Computed values

crystal & system & functional & electronic energy of the doublet relative to the quartet [eV] \\
\hline
gaseous Ir(C5Me5)⁻ & quartet, anion of: (pentamethylcyclopentadienyl)iridium & B2GP-PLYP-D3(BJ)//ωB97X-D3(BJ) & 0.65 \\
gaseous RhF5⁺ & quartet, cation of: rhodium pentafluoride & PBE0-D3(BJ)//ωB97X-D3(BJ) & 0.45 \\